Computed values

When a neutral 180° domain wall in monolayer SiSe of the SnS type (starting geometry with the wall between two rows, 2 walls in 10 unit cells) is calculated with DFT-LDA (remark: not checked against measurements; the walls overlap; the wall may be at a saddle, and functionals differ widely), the ratio of the peak polar displacement between domain walls to that of the monodomain layer is 0.88.